Simulation summary

HSE06 predicts that ordered PbS0.4Se0.6 [Immm] has an E_form of -0.59 eV/atom. N12 predicts that Ti2MoAl3 [Cmmm] has a V/N of 15.4 A^3/atom. OFR2 gives Ta3Cr [P4/mmm] (lattice fixed to that of Ta3W) (remark: doubtful: the cells may be in different spin or electronic states, so their differences needn't come from the stated change) a magnetization M of 0.29 Bohr magnetons per atom. rev-vdW-DF2 predicts that SiP [R-3m] (at 4.5 GPa) has a lowest Γ-point phonon frequency excluding acoustic modes (imaginary reported as negative) of 103.2 cm^-1.